| formula | symmetry | system | functional | remark | result |
|---|---|---|---|---|---|
| α-Al$_2$O$_3$ | - | Ga–O defect pair ($\mathrm{Ga_{Al}}$–$\mathrm{O_{i}}$) | HSE06 | some electrons of Ga_Al–O_i(-4) may be the host's own; Ga_Al–O_i(-4) may not be converged; shallow levels aren't counted | lowest stable charge state q$_{min}$ -4 e |
| Ag1 In1 S5 Zn3 | No. 1 | (021) slab, terminated by AgZn$_3$InS$_4$ over S, from the bulk band edges | HSE06 | - | electron affinity 4.1 eV |
| Y3Cu3Sb4 | I-43d | (100) surface, ending in half a plane of Y2Cu2 over 2 Sb | r²SCAN | - | surface energy σ 1.2 J/m² |
| CaAcAgTe3 | P21/m | Te vacancy, site 2e at 0.75 0.25 0.99 | r²SCAN+rVV10 with HSE06 band edges | further charges may be stable | FWHM at 300 K of the luminescence from electron capture by a centre of charge +1 0.35 eV |